Calculated properties

Task: estimate the transition-state theory on rev-vdW-DF2//r2SCAN+rVV10 result for the reaction Mo(CO)6 → Mo(CO)5* + CO on TiN(111), with a full layer of F in the places of the next N (0.93 nm² cell, gas at 10 Pa) (remark: this method missed its lab check on sticking probabilities; the saddle may be that of another motion).
Answer: Arrhenius activation energy of the reaction from the adsorbed state (250 °C) 1.60 eV, log10 of the rate constant of the reaction from the adsorbed state in s⁻¹ (250 °C) -1.4, log10 of the reverse rate constant in s⁻¹ (250 °C) 8.6 and log10 of the reaction probability per collision (250 °C) -16.2

Task: estimate the r2SCAN result for interstitial C (C_i) in baddeleyite-type HfO2 (spin magnetic moments of 0 and 1 μB in charge states 0 and -1, respectively, metastable in charge state 0) (remark: one charge is never the lowest (negative U); the host also self-traps holes; such energies were too low in their lab check).
Answer: vertical emission energy if radiative (hole capture at charge -1) 1.51 eV and vertical photoionization energy (hole release from charge 0) 4.34 eV

Task: estimate the HSE06 on r2SCAN geometries result for an O atom (of a hydroxyl; neighbours Zn at 2.03 Å (which has 4 O), In at 2.14 Å (6 O), In at 2.44 Å (6 O); H at 0.973 Å; 0.97 Å from the defect) at interstitial H (charge +1; as a hydroxyl; nearest metals Zn at 2.4 Å, In at 2.6 Å, In at 2.6 Å, Ga at 2.9 Å and Ga at 3.0 Å) in amorphous In-Ga-Zn oxide (In:Ga:Zn = 1:2:1) (remark: such values missed their lab check; a learned potential made the glass).
Answer: quadrupole coupling C_Q of ¹⁷O -6.14 MHz and field-gradient asymmetry η 0.78

Task: estimate the r2SCAN on r2SCAN+rVV10 geometries result for an N atom (bonded to C and N, and to Ru of the surface) of intact adsorbed benzotriazole on bare RuAl(110) surface (coverage = 1.00/nm2).
Answer: Bader charge of N (ground state) -0.78 e, Bader charge of N (with the core hole, counting its charge) -0.87 e and adsorbate's gain of Bader electrons with the core hole (which overstates the charge transfer) 0.87

Task: estimate the r2SCAN result for the FCC Ir (111)/BCC Mo (110) (2 atomic layers)/FCC Ir (111) stack (bottom-up layer order, 15:14:15 surface meshes in the common cell, largest strain 1.4%, in-plane misorientation of close-packed rows 11° between layers 1 and 2 and 11° between layers 2 and 3, crystal axes of the two leads aligned) (remark: this method missed its lab check; an idealized interface; a layer is distorted or partly rebuilt; a lower structure may exist).
Answer: work of adhesion (between the Mo and the upper Ir) 5.87 J/m²

Task: estimate the r2SCAN result for an In atom (bonded to 6 O; to 5 O without the defect; 3.10 Å from the defect) at interstitial H (charge -1; as H on metal; nearest metals In at 1.7 Å, In at 2.0 Å, In at 3.0 Å, In at 3.1 Å and In at 3.1 Å) in amorphous form of In2O3 (remark: such values missed their lab check, which had only other elements; a learned potential made the glass; usually not the lowest form at this charge; includes a lasting rearrangement of the glass).
Answer: quadrupole coupling C_Q of ¹¹⁵In 348 MHz and field-gradient asymmetry η 0.69

Task: estimate the optB88-vdW//rev-vdW-DF2 result for the reaction RhF4* → RhF3* + F* on Al/Rh-terminated RhAl(110) (remark: this method puts whole depositions too far uphill).
Answer: reaction energy (each species adsorbed separately) 0.63 eV

Task: estimate the scalar-relativistic r2SCAN result for an isolated system of one neutral carbon atom and one neutral technetium atom (lowest-lying state found, taken as positive with the positive pole at Tc).
Answer: dipole moment (0.15 Å apart) -0.98 D, dipole moment (0.2 Å apart) -0.84 D, dipole moment (0.25 Å apart) 0.90 D, dipole moment (0.3 Å apart) 0.75 D, dipole moment (0.35 Å apart) 0.40 D and dipole moment (0.4 Å apart) -0.19 D

Task: estimate the rev-vdW-DF2//r2SCAN+rVV10 result for the reaction Al* + F* + H(Me2amd)(g) → Al(Me2amd)* + HF(g) (Me2amd = N,N'-dimethylacetamidinate) at a top Al atom (originally bonded to 5 F) on α-AlF3(11-20) (1.39 nm² cell) (remark: not checked against measurements).
Answer: reaction energy of the ligand's uptake -0.78 eV

Task: estimate the ωB97M-V without VV10//ωB97X-D3(BJ) result for gaseous Ir(PH3) (name: (phosphine)iridium) (remark: not checked against measurements).
Answer: mean static electronic polarizability 11.3 Å³

Q: What does CCSD(T)//ωB97X-D3(BJ) give for the gas-phase EI fragmentation pathway NbF3 + e⁻ → NbF2 + F⁺ + 2e⁻ (remark: not checked against measurements; a ground state's spin is unsure)?
A: The thermochemical threshold energy at 0 K is 22.98 eV.

Task: estimate the r2SCAN + Boltzmann transport with a constant mean free path result for OTi2Zr [Cmmm] (at the r2SCAN equilibrium geometry, lattice constants ordered c < a < b) (remark: not checked against measurements).
Answer: transverse orbital magnetoresistance Δρ/ρ (averaged over three axes, with field times mean free path at 100 T nm) 1.2 %, transverse orbital magnetoresistance Δρ/ρ (averaged over three axes, with field times mean free path at 1000 T nm) 32 %, longitudinal orbital magnetoresistance Δρ/ρ (averaged over three axes, with field times mean free path at 100 T nm) 0.51 % and longitudinal orbital magnetoresistance Δρ/ρ (averaged over three axes, with field times mean free path at 1000 T nm) 15 %